Simulation summary

TiHfGe (space group P4/nmm) was studied in HSE06 (remark: doubtful: it includes the strain energy of another functional's geometry), where its formation energy equals -0.40 eV per atom.

Within mBEEF, MgLa2Y (space group I-4m2, #119) is found to have a formation energy of 0.02 eV per atom.

Within PET-OMat-S (machine-learned potential), MnHfBr6 (space group R-3, #148) is found to have a formation energy of -1.28 eV per atom.

Within LDA, Sr3Ga2O6 (space group I4/mmm, #139) is found to have a formation energy of -2.81 eV per atom.

Within RPA@r2SCAN, ScAgTe2 (space group P-3m1, #164) is found to have a formation energy of -0.91 eV per atom.

CuHg2GaSe4 (space group I-4, #82) was studied in RPA@r2SCAN, where its formation energy equals -0.40 eV per atom.

C5Ge4Si3 (space group P3m1) was studied in vdW-DF-cx (remark: doubtful: it includes the strain energy of another functional's geometry), where its formation energy equals 0.60 eV per atom.

Within optB88-vdW, SrAgRhH6 (space group F-43m) is found to have a formation energy of -0.31 eV per atom.